Computed values

Calculations on Ba2ZnIn (P4/mmm) with PET-OMat-S (machine-learned potential) yield an E_form of -0.3 eV atom⁻¹. With PET-OMAD-S (machine-learned potential), we obtain for AlB4P4Sb (I-4, #82) an E_form of -0.2 eV atom⁻¹.